DFT results

## wurtzite beryllia in P63mc, no. 186, point defect H_i, charge +1, atom: Be with 4 O at 1.59 to 1.72 Å and 3 Be at 2.16 Å, 1.8 Å from the defect
r2SCAN ΔSCF results
remark: such values missed their lab check, which had only other elements; functionals differ on Be's initial-state shifts
initial-state part of the Be 1s shift (relative to the perfect crystal): 1.17 eV
final-state (screening) part of the Be 1s shift (relative to the perfect crystal): -0.04 eV